First-principles data

Q: What does DFT (r2SCAN) give for tetragonal Pb2SnGe [P-4m2]?
A: The unit cell dimension a is 4.632 angstrom, the c lattice constant is 6.570 angstrom, the mass per unit volume is 7.135 g/cm3, the mean nearest-neighbour (NN) spacing is 2.810 angstrom, the smallest first-neighbour distance of tin is 2.901 angstrom and the longest Sn–neighbour distance in the first coordination sphere is 2.901 angstrom.

Q: What does PBEsol+D3 give for zinc-blende CuCl (starting from the zincblende phase) (remark: doubtful: it includes the strain energy of another functional's geometry)?
A: The ΔE relative to the WZ phase is 2.83 meV/atom.